gaseous ReH, name: rhenium monohydride by ωB97M-V//ωB97X-D3(BJ) => Re 6s AO contribution to the ionized MO (vertical ionization) 70 %, Re 5d AO contribution to the ionized MO (vertical ionization) 28 %, root-mean-square radius of the orbital emptied on vertical ionisation 1.7 angstrom